[HSE06+D3(BJ)] CeHCl2 (No. 194): net spin moment = 0.25 Bohr magnetons per atom
[r2SCAN meta-GGA] MnIrPtAu (No. 47), in the TiIrPtAu lattice: net spin moment = 1.14 Bohr magnetons per atom
[r²SCAN+rVV10] CrS (chromium(II) sulfide) (No. 194) (remark: not the ground state): net spin moment = 1.98 Bohr magnetons per atom
[MS1] LaMnFeSi2 (No. 119): net spin moment = 1.12 Bohr magnetons per atom
[PBE0] YCrF6 (R-3), -1.5% biaxial strain in the (0001) plane: net spin moment = 0.38 Bohr magnetons per atom
[DFT (PBEsol)] CaFeOS (No. 36): net spin moment = 0.00 Bohr magnetons per atom
[vdW-DF-cx] V2MoFe (No. 216): net spin moment = 0.12 Bohr magnetons per atom
[HISS] YVOSe2 (No. 12): net spin moment = 0.40 Bohr magnetons per atom
[BEEF-vdW] Co4Si (I4/m), -1.5% uniaxial strain along [001], other dimensions held: net spin moment = 0.94 Bohr magnetons per atom
[PBEsol+SOC] Fe3GaSn2 (P6/mmm): net spin moment = 0.00 Bohr magnetons per atom
[DFT (PBEsol)] Ba4FeCoO6 (C2/m): net spin moment = 0.33 Bohr magnetons per atom
[HSE12] FrRuCl2F4 (No. 2) (remark: not the ground state): net spin moment = 0.38 Bohr magnetons per atom
[HSE06 hybrid DFT] Cs2KMoI6 (No. 225): net spin moment = 0.30 Bohr magnetons per atom
[DFT (PBEsol)] Ba2SrRuS6 (No. 148) (remark: not the ground state): net spin moment = 0.28 Bohr magnetons per atom
[r2SCAN meta-GGA] Ni2Co3Pd (No. 187), under biaxial strain of -1% in the (11-20) plane: net spin moment = 1.25 Bohr magnetons per atom
[r2SCAN meta-GGA] Ni2AuIn (No. 123), in the Pd2AuIn lattice: net spin moment = 0.00 Bohr magnetons per atom
[rSCAN] NbMoSe3Te (No. 156) (remark: doubtful: a missing or small moment may come from starting with too little spin, or none): net spin moment = 0.00 Bohr magnetons per atom
[r²SCAN+rVV10] Ca2NiN2 (I4/mmm): net spin moment = 0.00 Bohr magnetons per atom
[SCAN+rVV10] Ba2IrZnO6 (Fm-3m), -1% biaxial strain in the (001) plane (remark: not the ground state): net spin moment = 0.30 Bohr magnetons per atom
[DFT (PBEsol)] Pt2CoIn (P4/mmm): net spin moment = 0.46 Bohr magnetons per atom
[AM05] Ti3Cu2Zn (No. 123): net spin moment = 0.24 Bohr magnetons per atom
[r2SCAN meta-GGA] Sr3Mg2CoO6 (C2): net spin moment = 0.25 Bohr magnetons per atom
[r2SCAN meta-GGA] CoCrN2 (P63mc), on the lattice of CoMoN2: net spin moment = 0.68 Bohr magnetons per atom
[DFT (PBEsol)] A15 Fe (Pm-3n), +1.2% biaxial strain in the (001) plane: net spin moment = 2.07 Bohr magnetons per atom; vs experiment: unstrained Fe (cubic): saturation moment per atom = 2.22 μB (low temperature)